Simulation summary

Formula	System	Method	Remark	Log10 of the rate constant in cm³ molecule⁻¹ s⁻¹ (100 °C, high-pressure limit)	Log10 of the rate constant in cm³ molecule⁻¹ s⁻¹ (200 °C, high-pressure limit)	Log10 of the rate constant in cm³ molecule⁻¹ s⁻¹ (300 °C, high-pressure limit)	Log10 of the rate constant in cm³ molecule⁻¹ s⁻¹ (400 °C, high-pressure limit)
abstraction reaction H + Cu(Me-amd) → H2 + Cu(CH3NC(CH2)NCH3) (gas phase)	Me-amd: N,N'-dimethylacetamidinate	transition-state theory with Eckart tunneling on r2SCAN-D4//ωB97X-D3(BJ)	not checked against measurements	-11.2	-11.2	-11.1	-11.0
gas-phase reaction of PtCl2(CO) with HF giving the oxidative-addition product PtHCl2F(CO)	-	transition-state theory with Eckart tunneling on CCSD(T)//ωB97X-D3(BJ)	the same calculation in ωB97M-V missed its lab check on rates; may be far slower at low pressure; its basis overbinds saddles with such heavy atoms, so the barrier is probably too low	-29.3	-25.9	-23.6	-21.9
protolytic elimination of CH4 from In(CH3)2Cl + HCl to form In(CH3)Cl2 in the gas phase	-	transition-state theory with Eckart tunneling on PW6B95-D3(BJ)//ωB97X-D3(BJ)	the same calculation in ωB97M-V missed its lab check on rates	-18.1	-17.0	-16.3	-15.7
gas-phase ligand-exchange reaction CrO2Cl2 + AlH(CH3)2 → CrH(O)2Cl + Al(CH3)2Cl	-	transition-state theory with Eckart tunneling on CCSD(T)//ωB97X-D3(BJ)	not checked against measurements; one step's saddle wasn't found in DFT; overstated, as the saddle lies below the reactants; its basis overbinds saddles with such heavy atoms, so the barrier is probably too low	-12.8	-13.2	-13.5	-13.6